bixbyite In2O3 (space group Ia-3), Rh on the In site, charge +2, spin 1, on the In site with 6 O at a mean 2.18 Å, about Ci symmetry, nucleus: In with 6 O at 2.10 to 2.39 Å, 3.37 Å from the atom with the most spin, mean of 2 alike by PBEsol on HSE06 geometries (remark: the isotropic part lacks core polarization) => isotropic ¹¹⁵In hyperfine coupling a 24.3 MHz, axial ¹¹⁵In hyperfine coupling b (A∥ = a + 2b) 3.48 MHz
zinc-blende InP (space group F-43m), Mg on In's site next to P on In's site, charge 0, spin 1/2, about C1 symmetry, nucleus: In with 4 P at 2.55 to 2.60 Å, 6.38 Å from the atom with the most spin by HSE06 hybrid DFT (remark: rough, as it's sensitive to the k-mesh; the isotropic part lacks core polarization) => isotropic ¹¹⁵In hyperfine coupling a 80.4 MHz, axial ¹¹⁵In hyperfine coupling b (A∥ = a + 2b) 4.16 MHz